Q: What does HSE06 give for K2B4BiPO12 (P-1)?
A: The ΔE_mix vs. R-3 KB2BiO6 and R-3 KB2PO6 is 25.37 meV/atom.